DFT results

Task: estimate the HISS result for Mo on Si's site in 3C-SiC (space group F-43m) (net spin 1 μB at charge +1 and 2 μB at charge 0) (remark: such values missed their lab check).
Answer: emission width at 0 K (electron capture at charge +1) 0.42 eV and emission width at 0 K (hole capture at charge 0) 0.42 eV